Simulation summary

With DD-r²SCANH, we obtain for AgHS [Pmc21] a computed band gap of 2.44 eV.

Calculations on ScBi2SeS3Cl [Cm] ((001)-plane biaxial strain: -0.75%) with HSE yield a b-axis length of 3.805 Å.